[PW91] hexagonal Pt6GeSi2 (space group P-62m), under biaxial strain of +1% in the (0001) plane: electronic DOS in a window of about ±0.2 eV centered on the Fermi energy = 0.212 states/eV per atom
[DFT (PBEsol)] tetragonal Zr2SnCGe2 (space group I-4m2), -4.5% (001) biaxial strain, out-of-plane dimension fixed: electronic DOS in a window of about ±0.2 eV centered on the Fermi energy = 0.411 states/eV per atom, E_strain = 58.33 meV/atom, mean in-plane stress σ_∥ (positive = tensile) = -9.629 GPa